Calculated properties

| Compound | Space group | System | Functional | Remark | Result |
|---|---|---|---|---|---|
| cubic Y₂O₃ | - | N substituting for O complexed with Ge substituting for Y, charge +3, spin 1/2, on the Y site with 6 O at a mean 2.28 Å, about C1 symmetry, nucleus: Y with 5 O at 2.16 to 2.28 Å, 3.27 Å from the atom with the most spin | DD-PBE0 on HSE06 geometries | - | net spin within the atom's Voronoi cell 0.003 electrons |
| cubic GaAs | - | Si substituting for Ga complexed with O substituting for As, charge +1, spin 1/2, about C1 symmetry, nucleus: Ga with 3 As at 2.45 to 2.48 Å, with the most spin | HSE06 | this charge is never the stable one | net spin within the atom's Voronoi cell 0.403 electrons; integrated s spin density inside the atomic PAW sphere 0.110 electrons; site-projected net spin of p character (PAW sphere) 0.188 electrons; d contribution to the site's PAW-sphere spin magnetisation -0.001 electrons |
| diamond cubic Si | No. 227 | interstitial Li atom complexed with a substitutional Au dopant, charge 0, spin 1, about C3v symmetry, nucleus: Si with 3 Si at 2.33 Å and 1 Au at 2.36 Å, 2.36 Å from the atom with the most spin | r²SCAN on HSE06 geometries | the ground state is unsure | net spin within the atom's Voronoi cell 0.013 electrons |
| 3C-SiC | F-43m | Be on Si's site, 3C polytype, charge 0, spin 1, about C2v symmetry, nucleus: Si with 4 C at 1.86 to 1.89 Å, 3.66 Å from the atom with the most spin, mean of 2 alike | HSE06 | - | net spin within the atom's Voronoi cell 0.000 electrons; integrated s spin density inside the atomic PAW sphere -0.001 electrons; d contribution to the site's PAW-sphere spin magnetisation 0.002 electrons |
| ordered Hf₀.₅Zr₀.₅O₂ | No. 7 | Ti substituting for Hf complexed with C substituting for O, polar orthorhombic phase, Hf and Zr in alternate (001) planes, charge -1, spin 1/2, on the O site with 2 Hf and 1 Zr at a mean 2.11 Å, about C1 symmetry, nucleus: Zr with 6 O at 2.03 to 2.32 Å and 1 C at 2.27 Å, 2.27 Å from the atom with the most spin | r²SCAN on HSE06 geometries | this charge is never the stable one | net spin within the atom's Voronoi cell 0.011 electrons |
| rutile TiO₂ | - | Mn substituting for Ti, charge -2, spin 5/2, about D2h symmetry, nucleus: Ti with 6 O at 1.87 to 1.99 Å, 3.56 Å from the atom with the most spin, mean of 4 alike | r²SCAN on HSE06 geometries | - | net spin within the atom's Voronoi cell 0.043 electrons |
| zinc-blende GaP | - | interstitial H atom complexed with Te substituting for P, charge +1, spin 1/2, about Cs symmetry, nucleus: P with 1 H at 1.50 Å and 4 Ga at 2.36 to 2.62 Å, 2.62 Å from the atom with the most spin | r²SCAN on HSE06 geometries | this charge is never the stable one | net spin within the atom's Voronoi cell 0.082 electrons |
| β-Si₃N₄ | No. 176 | Ag substituting for Si, charge +1, spin 2, about Cs symmetry, nucleus: Si with 4 N at 1.69 to 1.74 Å, 3.6 Å from the atom with the most spin, mean of 2 alike | HSE06 | the ground state is unsure | net spin within the atom's Voronoi cell 0.007 electrons; integrated s spin density inside the atomic PAW sphere -0.003 electrons; site-projected net spin of p character (PAW sphere) -0.004 electrons; d contribution to the site's PAW-sphere spin magnetisation 0.008 electrons |
| quartz (SiO₂) | No. 154 | Hf substituting for Si complexed with Al substituting for Si, charge 0, spin 1/2, about C1 symmetry, nucleus: Si with 4 O at 1.60 to 1.62 Å, 3.48 Å from the atom with the most spin | HSE06 | HSE06, which gave the structure, may spread the hole too far | net spin within the atom's Voronoi cell -0.001 electrons; integrated s spin density inside the atomic PAW sphere -0.002 electrons; site-projected net spin of p character (PAW sphere) -0.002 electrons; d contribution to the site's PAW-sphere spin magnetisation 0.002 electrons |
| zircon-type HfSiO₄ | - | Si-on-Hf antisite defect complexed with Al substituting for Si, charge 0, spin 1/2, about C1 symmetry, nucleus: Hf with 8 O at 2.10 to 2.43 Å, 3.54 Å from the atom with the most spin | r²SCAN on HSE06 geometries | a lower, rearranged state exists | net spin within the atom's Voronoi cell -0.003 electrons |
| α-Al₂O₃ | No. 167 | Si substituting for Al complexed with C substituting for O, charge +1, spin 1, about C1 symmetry, nucleus: C with 1 Si at 1.83 Å and 3 Al at 2.00 to 2.18 Å, part of the defect and with the most spin | r²SCAN on HSE06 geometries | - | net spin within the atom's Voronoi cell 1.432 electrons |
| tetragonal rutile SnO₂ | - | Os substituting for Sn, charge +3, spin 1/2, about D2h symmetry, nucleus: Sn with 6 O at 2.03 to 2.18 Å, 3.24 Å from the atom with the most spin, mean of 2 alike | r²SCAN on HSE06 geometries | - | net spin within the atom's Voronoi cell 0.021 electrons |
| HfO2 | Pca21 | Sc on Hf's site next to Ta on Hf's site, charge -1, spin 1/2, about C1 symmetry, nucleus: Hf with 7 O at 2.01 to 2.25 Å, 3.9 Å from the atom with the most spin | HSE06 | the electron may be partly the host's own | net spin within the atom's Voronoi cell 0.006 electrons; d contribution to the site's PAW-sphere spin magnetisation 0.005 electrons |
| diamond-cubic Ge | Fd-3m | Fe on Ge's site, at the measured lattice, charge -2, spin 2, about D2d symmetry, nucleus: Ge with 4 Ge at 2.43 to 2.45 Å, 6.17 Å from the atom with the most spin, mean of 4 alike | HSE06 | - | net spin within the atom's Voronoi cell 0.007 electrons; integrated s spin density inside the atomic PAW sphere 0.002 electrons; site-projected net spin of p character (PAW sphere) 0.002 electrons |
| hexagonal GaN | - | interstitial F atom complexed with Mn substituting for Ga, charge +2, spin 1/2, about Cs symmetry, nucleus: Ga with 4 N at 1.93 to 1.99 Å, 3.19 Å from the atom with the most spin, mean of 2 alike | DD-PBE0 on HSE06 geometries | may be spin-contaminated | net spin within the atom's Voronoi cell 0.008 electrons |
| zinc-blende InP | - | In-on-P antisite defect, charge +2, spin 1, about C3v symmetry, nucleus: In with 4 P at 2.55 to 2.59 Å, 6.3 Å from the atom with the most spin, mean of 3 alike | r²SCAN on HSE06 geometries | the ground state is unsure | net spin within the atom's Voronoi cell 0.011 electrons |
| A-La₂O₃ | - | Y substituting for La complexed with Hf substituting for La, charge 0, spin 1/2, about C1 symmetry, nucleus: La with 7 O at 2.34 to 2.67 Å, 6.59 Å from the atom with the most spin | PBEsol on HSE06 geometries | - | net spin within the atom's Voronoi cell 0.008 electrons |
| C | Fd-3m | Ti on C's site, charge +1, spin 1/2, about C1 symmetry, nucleus: C with 4 C at 1.52 to 1.55 Å, 3.86 Å from the atom with the most spin, the higher in isotropic coupling's size of 2 such | r²SCAN on HSE06 geometries | - | net spin within the atom's Voronoi cell 0.025 electrons |
| monoclinic ZrO₂ | No. 14 | Mn substituting for Zr, charge +1, spin 2, about C1 symmetry, nucleus: Mn with 6 O at 1.83 to 2.05 Å, part of the defect and with the most spin | DD-PBE0 on HSE06 geometries | - | net spin within the atom's Voronoi cell 2.944 electrons |
| zinc-blende Si₀.₅Ge₀.₅ | No. 216 | W substituting for Si, an ordered alloy, charge 0, spin 1, about Td symmetry, nucleus: Ge with 3 Si at 2.40 Å and 1 W at 2.49 Å, 2.49 Å from the atom with the most spin, mean of 4 alike | HSE06 | - | net spin within the atom's Voronoi cell 0.002 electrons; integrated s spin density inside the atomic PAW sphere -0.010 electrons; site-projected net spin of p character (PAW sphere) -0.038 electrons; d contribution to the site's PAW-sphere spin magnetisation 0.014 electrons |
| w-AlN | - | N vacancy complexed with Y substituting for Al, charge +2, spin 1/2, about Cs symmetry, nucleus: N with 4 Al at 1.82 to 1.91 Å, 1.82 Å from the atom with the most spin, mean of 2 alike | r²SCAN on HSE06 geometries | - | net spin within the atom's Voronoi cell 0.031 electrons |
| β-Ga₂O₃ | - | Ti substituting for Ga complexed with Al substituting for Ga, charge 0, spin 1/2, on the Ga site with 6 O at a mean 2.00 Å and the Ga site with 6 O at a mean 2.00 Å, about C1 symmetry, nucleus: Ti with 6 O at 1.96 to 2.15 Å, part of the defect and with the most spin | PBEsol on HSE06 geometries | - | net spin within the atom's Voronoi cell 0.676 electrons |
| B1 MgO | - | Mg vacancy complexed with Sc substituting for Mg, charge 0, spin 1/2, about Cs symmetry, nucleus: Sc with 6 O at 2.03 to 2.18 Å, part of the defect, 4.59 Å from the atom with the most spin | HSE06 | HSE06, which gave the structure, may spread the hole too far | net spin within the atom's Voronoi cell 0.000 electrons |
| tetragonal SrTiO₃ | No. 140 | Ru substituting for Ti, charge +2, spin 1, about C1 symmetry, nucleus: Ru with 6 O at 1.86 to 1.97 Å, part of the defect and with the most spin | DD-PBE0 on HSE06 geometries | some of the distortion may be the host's own | net spin within the atom's Voronoi cell 1.258 electrons |